The band of the wag of CH2 bonded to C and O (mixed with the umbrella of CH3 bonded to C; 3 modes per cell) at the reacting site after the step O-H* + Hf(OEt)4 → O-Hf(OEt)3* + EtOH on hydroxylated (101) face of α-cristobalite SiO2 with 4.9 OH nm⁻² present as single silanols (1.6 nm² cell) was studied in r2SCAN+rVV10 (remark: such values missed their lab check in r2SCAN+rVV10; the product may have lower forms), where its harmonic wavenumber (intensity-weighted mean) equals 1395 cm-1.